DFT results

[r2SCAN0] RbAsCl₃F (P1, no. 1), -4.5% biaxial strain in the (001) plane, other dimensions held: theoretical smallest direct gap = 5.671 eV
[DFT-HSE06] LiZnPSe4 (I-4), on the lattice of LiZnPS4: theoretical smallest direct gap = 2.881 eV
[DFT-HSE06] PbSnSSe (R3m), -0.8% uniaxial strain along [1-100]: theoretical smallest direct gap = 0.345 eV
[RS-DDH+SOC] Sr₂HfO₄ (Pbam, no. 55): theoretical smallest direct gap = 5.884 eV
[M08-SO] InAlS3 (R3m), +1.5% biaxial strain in the (0001) plane: theoretical smallest direct gap = 4.997 eV
[DFT-PBEsol] NaMg2AlSe4 (I-42m), on the lattice of NaMg2AlS4: theoretical smallest direct gap = 2.923 eV
[DFT-HSE06] NaH (P6₃/mmc, no. 194): theoretical smallest direct gap = 3.730 eV
[DFT-HSE06] La₂Se₃ (P3̄m1, no. 164): theoretical smallest direct gap = 2.629 eV; vs measured: La2Se3 (I-43d): band gap = 2.3 eV
[DFT-r2SCAN] In₂GaAl₂N₅ (R3m, no. 160), +1% uniaxial strain along [1-100]: theoretical smallest direct gap = 1.175 eV
[DD-RSH-CAM] Ca₃SeC₃ (P6̄m2, no. 187), +1% biaxial strain in the (0001) plane: theoretical smallest direct gap = 2.998 eV
[DD-r2SCANH] Be₃ZnSe₄ (P4̄3m, no. 215), at 4 GPa: theoretical smallest direct gap = 3.910 eV
[HSE06@PBE] AuCl (I41/amd), +3% biaxial strain in the (001) plane: theoretical smallest direct gap = 2.686 eV
[DFT-HSE06] ordered Sn₀.₅Si₀.₅O₂ (Cmmm, no. 65), -1% uniaxial strain along [001]: theoretical smallest direct gap = 4.155 eV
[DFT-HSE06] Al3AsSb2 (P3m1): theoretical smallest direct gap = 1.103 eV
[GFN1-xTB (tight binding)] GeC (P4₂/mnm, no. 136): theoretical smallest direct gap = 2.992 eV
[mBJ] ZrSi₂C₃ (Imm2, no. 44), +1.5% uniaxial strain along [010]: theoretical smallest direct gap = 1.093 eV